Calculated properties

Formula; Symmetry; Functional; Result
Mn3Pd3Pt2; Cmmm; DFT-r2SCAN; formation energy -0.55 eV per atom
tetragonal NaBiCd₂O₄; No. 119; r2SCAN shifted to the HSE06 gap + SOC; "theoretical onset above band gap 0.00 eV; onset of direct absorption at 10 per μm 2.51 eV; direct absorption at 589 nm 7.2 per μm; efficiency of an ideal solar cell 0.5 μm thick by direct absorption 24.7 %"
monoclinic YNp₅P₆; No. 12; DFT-r2SCAN; "nearest neighbours (Np–P) 2.87 Å; nearest neighbours (Y–P) 2.87 Å"
Ag8In2Al; C2/m; DFT-r2SCAN; "mean Bader charge (Ag) -0.25 e; mean Bader charge (In) 0.42 e; mean Bader charge (Al) 1.13 e"